Computed values

defect complex of an oxygen vacancy and an added nitrogen atom near the a-HfO2/a-Al2O3 heterointerface, at a depth of 0.1 Å in amorphous Al2O3 from interface 1 / HISS (remark: one site in one model; shallow levels aren't counted; the defect moves or rebonds away from this site; a nearby site is lower; a lower state of another sort isn't counted; includes a wider rearrangement of the stack; a more oxidized form may be more stable; its depth differs with its charge) / stable charge state at the VBM of amorphous HfO2 5 e / stable charge q with the Fermi energy at the amorphous HfO2 conduction-band edge -1 e